First-principles data

[r2SCAN+rVV10] orthorhombic AgBiI₄ (space group Imma, #74): low-frequency dielectric constant = 16.9
[r2SCAN+rVV10] hexagonal AsRbSn (space group P6₃mc, #186): formation enthalpy = -0.46 eV atom⁻¹
[r²SCAN] C49-Si₂Ti: minimum plasma energy ħω_p over all directions = 2.30 eV, largest principal plasma frequency = 3.77 eV, RMS Fermi velocity vF,rms = 4.83 10⁵ m/s, electron mean free path–resistivity product λρ_0 = 23.0 10⁻¹⁶ Ω m², best-axis resistivity scaling figure of merit ρ0 × λ = 18.2 10⁻¹⁶ Ω m², ρ0λ along the worst transport axis = 41.5 10⁻¹⁶ Ω m²
[r2SCAN+rVV10] orthorhombic Hg₂O₁₂S₃Zn₂ (space group Cmcm, #63): magnetic moment per atom = 0.00 μB/atom